Simulation summary

1. dissociation of CI₂ into CI and I in the gas phase: PBE0-D3(BJ)//ωB97X-D3(BJ) (remark: not checked against measurements) bond dissociation energy at 0 K 2.16 eV
2. dissociation of BeH₂ into BeH and H in the gas phase: CCSD(T)//ωB97X-D3(BJ) (remark: not checked against measurements) bond dissociation energy at 0 K 3.99 eV
3. the gas-phase dissociation Hf(OEt) → Hf + OEt: PBE0-D3(BJ)//ωB97X-D3(BJ) (remark: not checked against measurements; an atom's spin-orbit lowering may be too small; a structure keeps a stray imaginary mode) bond dissociation energy at 0 K 5.06 eV
4. gas-phase dissociation TaCl5(NHMe2) → TaCl5 + HNMe2: B2GP-PLYP-D3(BJ)//ωB97X-D3(BJ) (remark: not checked against measurements) bond dissociation energy at 0 K 1.43 eV
5. TaCl₂(NH₂)(g) dissociating to TaCl₂(g) and NH₂(g): PBE0-D3(BJ)//ωB97X-D3(BJ) (remark: not checked against measurements; a ground state's spin is unsure) bond dissociation energy at 0 K 4.33 eV
6. the gas-phase dissociation SeH(vinyl) → SeH + C2H3: r²SCAN-D4//ωB97X-D3(BJ) (remark: not checked against measurements) bond dissociation energy at 0 K 2.97 eV
7. dissociation of ZrFCl₂ into ZrCl₂ and F in the gas phase: B2GP-PLYP-D3(BJ)//ωB97X-D3(BJ) (remark: not checked against measurements) bond dissociation energy at 0 K 6.81 eV
8. the gas-phase dissociation GeH3(NEt2) → GeH3 + NEt2: B2GP-PLYP-D3(BJ)//ωB97X-D3(BJ) (remark: not checked against measurements) bond dissociation energy at 0 K 3.02 eV
9. gas-phase dissociation NiCl2(NCMe) → NiCl2 + MeCN, NCMe: acetonitrile: r²SCAN-D4//ωB97X-D3(BJ) (remark: not checked against measurements) bond dissociation energy at 0 K 0.94 eV
10. the gas-phase dissociation AlO(OH) → Al(OH) + O: CCSD(T)//ωB97X-D3(BJ) (remark: not checked against measurements) bond dissociation energy at 0 K 4.35 eV
11. gas-phase dissociation NC4H8 → C4H7N (SMILES C1=NCCC1) + H, parent molecule: the neutral radical of the pyrrolidino ligand: r²SCAN-D4//ωB97X-D3(BJ) (remark: not checked against measurements) bond dissociation energy at 0 K 1.46 eV
12. gas-phase dissociation c-C3H6 → C3H5 (SMILES [CH]1CC1) + H, parent molecule: cyclopropane: PBE0-D3(BJ)//ωB97X-D3(BJ) (remark: not checked against measurements) bond dissociation energy at 0 K 4.44 eV
13. W(CO)₂(PH₃)(g) dissociating to W(CO)(PH₃)(g) and CO(g): ωB97M-V//ωB97X-D3(BJ) (remark: not checked against measurements) bond dissociation energy at 0 K 2.53 eV
14. the gas-phase dissociation 2-C5F8 → CF3CF2CCCF2 + F, parent molecule: octafluoro-2-pentyne: r²SCAN-D4//ωB97X-D3(BJ) (remark: not checked against measurements) bond dissociation energy at 0 K 4.61 eV
15. dissociation of SF₃Br into SF₃ and Br in the gas phase: ωB97M-V//ωB97X-D3(BJ) (remark: not checked against measurements) bond dissociation energy at 0 K 1.74 eV
16. SnO(OH)₂(g) dissociating to SnO(OH)(g) and OH(g): B2GP-PLYP-D3(BJ)//ωB97X-D3(BJ) (remark: not checked against measurements) bond dissociation energy at 0 K 3.02 eV
17. gas-phase fragmentation of Ga(AsH₃) into atomic gallium and AsH₃: B2GP-PLYP-D3(BJ)//ωB97X-D3(BJ) (remark: not checked against measurements) bond dissociation energy at 0 K 0.21 eV
18. the gas-phase dissociation SiOBr2 → SiBr2 + O: CCSD(T)//ωB97X-D3(BJ) (remark: not checked against measurements) bond dissociation energy at 0 K 5.46 eV
19. gas-phase dissociation SnMe3I → SnMe3 + I: CCSD(T)//ωB97X-D3(BJ) (remark: not checked against measurements) bond dissociation energy at 0 K 3.04 eV
20. gas-phase dissociation OSiMe3 → Si(O)Me2 + CH3, parent molecule: trimethylsiloxyl radical: PBE0-D3(BJ)//ωB97X-D3(BJ) (remark: not checked against measurements) bond dissociation energy at 0 K 1.19 eV
21. gas-phase dissociation AlCl(OSiMe3) → AlCl + OSiMe3: r²SCAN-D4//ωB97X-D3(BJ) (remark: not checked against measurements) bond dissociation energy at 0 K 3.81 eV
22. gas-phase dissociation BCl2(dmae) → BCl(dmae) + Cl, dmae: 2-dimethylaminoethoxo: B2GP-PLYP-D3(BJ)//ωB97X-D3(BJ) (remark: not checked against measurements) bond dissociation energy at 0 K 5.10 eV
23. gas-phase dissociation SnEt3Cl → SnEt2Cl + C2H5: B2GP-PLYP-D3(BJ)//ωB97X-D3(BJ) (remark: not checked against measurements) bond dissociation energy at 0 K 2.71 eV
24. gas-phase dissociation GeH3(OMe) → GeH3 + OCH3: PBE0-D3(BJ)//ωB97X-D3(BJ) (remark: not checked against measurements) bond dissociation energy at 0 K 3.49 eV
25. dissociation of TaF₄(NH₂) into TaF₃(NH₂) and F in the gas phase: B2GP-PLYP-D3(BJ)//ωB97X-D3(BJ) (remark: not checked against measurements) bond dissociation energy at 0 K 6.29 eV
26. the gas-phase dissociation TeCl(NCO) → TeCl + NCO: ωB97M-V//ωB97X-D3(BJ) (remark: not checked against measurements) bond dissociation energy at 0 K 2.43 eV
27. gas-phase dissociation NiCp(OH) → Ni(OH) + Cp: r²SCAN-D4//ωB97X-D3(BJ) (remark: not checked against measurements) bond dissociation energy at 0 K 3.67 eV
28. gas-phase dissociation ZnMe(SH) → ZnMe + SH: ωB97M-V//ωB97X-D3(BJ) (remark: not checked against measurements) bond dissociation energy at 0 K 3.72 eV
29. gas-phase dissociation ScHEt2 → ScEt2 + H: ωB97M-V//ωB97X-D3(BJ) (remark: not checked against measurements) bond dissociation energy at 0 K 3.29 eV
30. dissociation of TeOF₄ into TeF₄ and O in the gas phase: ωB97M-V//ωB97X-D3(BJ) (remark: not checked against measurements) bond dissociation energy at 0 K 1.63 eV
31. gas-phase dissociation MoCpH(CO)3 → MoCpH(CO)2 + CO: PBE0-D3(BJ)//ωB97X-D3(BJ) (remark: not checked against measurements; a ground state's spin is unsure) bond dissociation energy at 0 K 2.36 eV
32. gas-phase dissociation Ga(EtCp) → Ga + EtCp: CCSD(T)//ωB97X-D3(BJ) (remark: not checked against measurements) bond dissociation energy at 0 K 3.61 eV